Compound & Symmetry & Theory & Formation energy from the elements [eV/atom] \\
\hline
tetragonal Mg4RbAs3 & P4/mmm & r2SCAN & -0.8 \\
monoclinic C4H4N8 & P21/c & r2SCAN & 0.3 \\
trigonal Ag2Pt & P-3m1 & r2SCAN & -0.1 \\
GeIrO4 & Cmmm & r2SCAN & -1.3 \\